{"formula": "PtCo3Al4", "sg": "P4/mmm", "xc": "r²SCAN+rVV10", "density of states within about 0.2 eV of the Fermi level [states/eV per atom]": 0.287}
{"formula": "In5Ga3Te8", "sg": "Pm", "case": "+1% biaxial strain in the (001) plane", "xc": "DFT (LDA)", "remark": "doubtful", "energy relative to the unstrained cell [meV/atom]": 1.599}
{"formula": "C4H10Br2CuN10", "sg": "P-1", "case": "at 2 GPa", "xc": "r²SCAN+rVV10", "remark": "doubtful", "mean electron mass [electron masses]": 5.14}
{"formula": "KCO2H", "sg": "Cmcm", "case": "+1% biaxial strain in the (100) plane", "xc": "hybrid DFT (HSE06)", "longest distance from K to its first shell of neighbours [Å]": 3.559, "strain normal to the (100) plane [%]": -0.560}
{"formula": "La2MnIr4As3", "sg": "P-4m2", "xc": "SevenNet-l3i5 (machine-learned potential)", "remark": "not the ground state", "bulk modulus [GPa]": 129}
{"formula": "AgCd2AlSe4", "sg": "Cm", "xc": "DFT (r2SCAN)", "calculated smallest direct gap [eV]": 0.693}
{"formula": "TiSiO4", "sg": "Cmmm", "xc": "DFT (PBEsol)", "bulk modulus [GPa]": 257}
{"formula": "Co6PtPd", "sg": "P4/mmm", "case": "+3.6% uniaxial strain along [110], other dimensions held", "xc": "DFT (PBEsol)", "mean distance to the nearest neighbour [Å]": 2.545, "shortest distance from Pt to its first shell of neighbours [Å]": 2.545, "longest distance from Pt to its first shell of neighbours [Å]": 2.637}
{"formula": "kesterite Cu2CdGeSe4", "sg": "I-4", "xc": "PET-OMAD-S (machine-learned potential)", "energy of formation [eV per atom]": -0.30}
{"formula": "W2Mo2SeTe7", "sg": "Cm", "case": "-1% biaxial strain in the (100) plane", "xc": "r²SCAN+rVV10", "lattice constant a [Å]": 29.05, "lattice constant b [Å]": 3.478, "lattice constant c [Å]": 6.028, "density [g/cm³]": 8.536, "mean distance to the nearest neighbour [Å]": 2.672, "shortest distance from W to its first shell of neighbours [Å]": 2.551}
{"formula": "Co3PtNi2", "sg": "I41/amd", "case": "-1.2% biaxial strain in the (001) plane", "xc": "PET-OMat-S (machine-learned potential)", "energy relative to the unstrained cell [meV/atom]": 2.325, "mean in-plane stress, positive in tension [GPa]": -2.693}
{"formula": "HfZrO2Se2", "sg": "Pmm2", "case": "at 5 GPa", "xc": "HSE06@PBE", "calculated smallest direct gap [eV]": 1.830}
{"formula": "Y5As4Te", "sg": "Immm", "xc": "DFT (r2SCAN)", "density [g/cm³]": 5.660, "mean distance to the nearest neighbour [Å]": 2.889, "lattice constant a [Å]": 4.152, "lattice constant b [Å]": 5.900, "lattice constant c [Å]": 20.89, "mean distance from the Y site to its 6 nearest neighbours [Å]": 2.949}
{"formula": "Ir7RhNi2", "sg": "P3m1", "case": "-1.5% uniaxial strain along [0001]", "xc": "MACE-MPA-0 (machine-learned potential)", "volume [Å³ per atom]": 13.7}
{"formula": "PbTi3O7", "sg": "P21/m", "xc": "DFT (r2SCAN)", "lattice constant a [Å]": 6.611, "lattice constant b [Å]": 3.814, "lattice constant c [Å]": 10.77, "density [g/cm³]": 5.718, "mean distance to the nearest neighbour [Å]": 1.912, "β of the conventional cell [°]": 98.18, "expt.": "density = 5790 kg/m³, or 5.79 g/cm³ (monoclinic)"}
{"formula": "MnPt9Au2", "sg": "P4/mmm", "case": "+0.75% biaxial strain in the (100) plane", "xc": "r²SCAN+SOC", "net moment [μB per atom]": 0.40}
{"formula": "HfZrV2N4", "sg": "R3m", "xc": "PET-OMat-S (machine-learned potential)", "volume [Å³ per atom]": 10.4}
{"formula": "Al2TiO5", "sg": "Pnnm", "case": "+1% biaxial strain in the (010) plane", "xc": "DFT (r2SCAN)", "mean electron mass [electron masses]": 2.27}
{"formula": "Ti5NbNi6", "sg": "Immm", "xc": "DFT (PBEsol)", "density of states within about 0.4 eV of the Fermi level [states/eV per atom]": 0.977, "shear modulus (Hill average) [GPa]": 45.40, "Young's modulus (Hill average) [GPa]": 125.6, "Poisson's ratio (Hill average)": 0.383, "longitudinal speed of sound in a polycrystal [km/s]": 5.773, "transverse speed of sound in a polycrystal [km/s]": 2.510}
{"formula": "K3AsS4", "sg": "I-43m", "case": "on the lattice of Rb3AsS4", "xc": "HSE06+BSE", "binding energy of the lowest direct exciton [eV]": 1.460, "energy of the lowest bright exciton [eV]": 2.703}
{"formula": "Hf3Co2Ir2Si5", "sg": "Pmm2", "xc": "DFT (r2SCAN)", "density [g/cm³]": 10.10, "mean distance to the nearest neighbour [Å]": 2.407, "lattice constant a [Å]": 4.092, "lattice constant b [Å]": 7.894, "lattice constant c [Å]": 5.999, "mean distance from the Ir site to its 8 nearest neighbours [Å]": 2.606}
{"formula": "C8H6BrN3O2", "sg": "P-1", "xc": "HSE06+D3(BJ)", "calculated band gap [eV]": 3.83}
{"formula": "In5NSb4", "sg": "R3m", "xc": "DFT (r2SCAN)", "density of states within about 0.2 eV of the Fermi level [states/eV per atom]": 0.144}
{"formula": "Na2Nb2Se3S", "sg": "P3m1", "xc": "DFT (PBEsol)", "calculated band gap [eV]": 0.47}
{"formula": "Ti3MnPt12", "sg": "Im-3m", "xc": "DFT (PBEsol)", "net moment [μB per atom]": 0.31}
{"formula": "TaWRh4Ni2", "sg": "Amm2", "xc": "DFT (r2SCAN)", "volume [Å³ per atom]": 13.5}
{"formula": "VNiGe", "sg": "P4/nmm", "xc": "DFT (r2SCAN)", "volume [Å³ per atom]": 12.9}
{"formula": "dhcp Co", "sg": "P63/mmc", "case": "spins ferromagnetic", "xc": "DFT (LDA)", "density of states within about 0.4 eV of the Fermi level [states/eV per atom]": 1.145, "spin polarisation near the Fermi level [%]": -39.28, "largest spin moment on one atom [μB]": 1.602, "expt.": "Co (phase not stated): ordered moment = 1.71 μB (for Co, spin moment, 3d plus 4s, neutron diffraction)"}
{"formula": "Mo2CrMn3", "sg": "R-3m", "xc": "PET-OMat-S (machine-learned potential)", "bulk modulus [GPa]": 253}
{"formula": "C14H12O8S4", "sg": "P-1", "case": "+2.4% uniaxial strain along [100]", "xc": "GW (G0W0@r²SCAN)", "calculated smallest direct gap [eV]": 3.009}
{"formula": "HgPbS", "sg": "P3m1", "case": "on the lattice of HgGeS", "xc": "r²SCAN+rVV10", "mean distance to the nearest neighbour [Å]": 2.823, "mean distance from the Pb site to its 3 nearest neighbours [Å]": 2.609}
{"formula": "Nb8Ti", "sg": "I4/mmm", "case": "-2.4% biaxial strain in the (100) plane", "xc": "hybrid DFT (HSE06)", "volume [Å³ per atom]": 17.3}